Nb2CoB2 in P4/mbm by DFT-r2SCAN → bulk modulus K 255 GPa
monoclinic CuF2 by r²SCAN+rVV10 → magnetic moment per atom 0.00 μB/atom
BaGdO in P4/nmm by DFT-r2SCAN → maximum local magnetic moment 6.93 Bohr magnetons, saturation magnetic polarisation J_s 0.00 T, magnitude of the spin polarisation P at the Fermi energy 0.00 %, lowest energy among non-FM spin configurations, referenced to FM -16 meV per magnetic atom
CdGdRbSe3 in Cmcm by r²SCAN+rVV10 → volume per atom 29.8 A^3/atom
ZrMoO4 in P21/c by DFT-r2SCAN → ρ 6.07 g/cm³, energy above the convex hull of competing phases 43 meV atom⁻¹, cohesive energy 6.66 eV per atom, total DOS at the Fermi energy 0.11 per eV per atom
BeMoN2 in P6_3mc by DFT-r2SCAN → calculated bandgap 1.19 eV
Cs6GaSb3 in P21/m by DFT-HSE06 → Heyd–Scuseria–Ernzerhof (HSE06) bulk modulus B 11 GPa, shear modulus (HSE06) 7 GPa, Young's modulus E from the HSE06 hybrid functional 17 GPa
BiO2Sc in P-3 by the learned potential PET-MAD, at its own relaxed structure and not DFT's → V_0 (MLIP-relaxed structure) 16.80 A^3/atom, MLFF-predicted E_form after MLFF relaxation -2.469 eV per atom, energy relative to competing phases from a machine-learning potential at its own optimized geometries 222 meV atom⁻¹
MnGeSbO6 in Pmn21 by r²SCAN+U (remark: the magnetic order is undecided) → maximum local magnetic moment 3.38 Bohr magnetons, saturation magnetic polarisation J_s 0.47 T, magnitude of the spin polarisation P at the Fermi energy 65 %, lowest energy among non-FM spin configurations, referenced to FM 0.0 meV per magnetic atom
Ga2Ge7 in Pmma by DFT-PBEsol → volume per atom 21.8 A^3/atom
AsBiCaCl2O4 in P-1 by r²SCAN+rVV10 → bulk modulus K 31 GPa
NbO5V in Pnma by DD-r²SCANH with spin-orbit coupling → smallest vertical gap relative to the band gap E_g, both from DD-r2SCANH 0.03 eV